rev-vdW-DF2 predicts that the band of the torsion of OH bonded to Si (mixed with the rock of CH2 bonded to C and N; the higher in wavenumber of 2 such; one mode per cell) at the reacting site after the step O-H* + SiMe3(NC4H8) → O-SiMe2(NC4H8)* + CH4 on amorphous SiO2 with 4.1 OH per nm² (1.5 nm² cell) (remark: such values missed their lab check in r2SCAN+rVV10; one small patch, and a learned potential made the glass; the product may have lower forms) has a harmonic wavenumber of 1096 cm-1.